First-principles data

1. CsCuBr3 (space group I4/mmm), (100) surface, 14.6 Å film: r2SCAN specific surface energy 0.14 J/m2
2. In2PSb (space group P21/m): r2SCAN closest atom–atom distance 2.697 Å
3. zinc-blende InP (space group F-43m): r2SCAN calculated largest E_g near the Fermi energy 1.042 eV, calculated energy gap between occupied and unoccupied states 1.042 eV [measured: band gap = 1.35 eV (cubic (-43m))]
4. Ir3W (space group Pmmn): PBEsol formation energy per atom -0.33 eV per atom